Calculated properties

formula  symmetry  system  method  ρ(300 K) [μΩ-cm]
CoZnSi  P21/m  -  PBEsol  18.0
AlHfZn  I4mm  on the lattice of MgHfZn  PBEsol  31.8
V$_2$Mo  P$\bar{3}$m1  -  r²SCAN  17.6
Sc$_3$Sb$_2$Se  P$\bar{3}$m1  constrained to the Y$_3$Sb$_2$Se lattice  r²SCAN  54.5
ScNi4Ga  F-43m  -  r²SCAN  41.7
Sc$_3$RuRh$_2$Ga$_3$  P$\bar{6}$2m  -  r²SCAN  64.3
MgPdNiIn  F$\bar{4}$3m  -  r²SCAN  7.3
VNbMo$_6$  P4/mmm  -  PBEsol  5.8